Simulation summary

Formula & Symmetry & Theory & Mean atomic volume [Å³/atom] \\
\hline
chromium germanium carbide MAX phase & #194 & DFT (r2SCAN) & 11.9 \\
Sb16Te3 & R-3m & r2SCAN+D4 & 31.3 \\
FeCu & #67 & DFT (r2SCAN) & 11.7 \\
Ti5Hg2Al4 & I4/mmm & DFT (r2SCAN) & 17.0 \\